DFT results

lutetium oxychloride [P4/nmm, #129]
functional: HSE06
volumetric mass density: 6.70 g/cm3

Ca2CrRuO6 [P21/c, #14]
functional: r²SCAN
E_form: -2.38 eV atom⁻¹

SrMnAsF [P4/nmm, #129], transition: Néel
functional: r2SCAN+rVV10 fit to orders, mean field
Néel temperature in the mean-field approximation from a fit to the energies of magnetic configurations: 1505 K

Cs2NaTaS4 [Fddd, #70]
functional: r²SCAN
average volume per atom: 36.0 Å³/atom